Calculated properties

interfacial As dangling bond backed by two Ga and one Al, with H added, in Al<sub>2</sub>O<sub>3</sub> on As-terminated GaAs(001), 1.0 Å deep in GaAs, measured from interface 2, its As-terminated (001) bottom face adjoining Al<sub>2</sub>O<sub>3</sub> / r²SCAN (remark: one site in one model; a lower structure may be missing; leaves out a rebonding of the stack that the other functionals include; not checked against measurements) / E<sub>bind</sub>(H) referenced to H interstitial 7.3 Å deep in GaAs, E<sub>F</sub> at valence-band maximum of GaAs, positive for binding: 0.21 eV / binding energy (positive if bound) relative to interstitial H 7.3 Å into the GaAs, Fermi level at mid-gap of GaAs: 1.06 eV / binding energy (positive if bound) relative to interstitial H 7.3 Å into the GaAs, Fermi level at the CBM of GaAs: 1.31 eV